Computed values

| Compound | Case | Theory | Mean electron effective mass [m_e] |
|---|---|---|---|
| hafnium dibromide (HfBr2) | 2D sheet | WC | 0.39 |